α-MoO3 (Pnma): calculated and measured properties

### Electronic dielectric constant
| source | value | notes |
|---|---|---|
| r2SCAN+rVV10 and r2SCAN | 5.06 | calculated |
| r2SCAN+rVV10 shifted to the HSE06 gap | 5.38 | calculated |
| r2SCAN and r2SCAN+rVV10 | 5.06 | calculated |
| r²SCAN | 4.96 | calculated |
| HSE | 4.67 | calculated |
| experiment | 5.7 | - |
| experiment | 5.31 | - |
| experiment | 5 | 300 K, average over directions |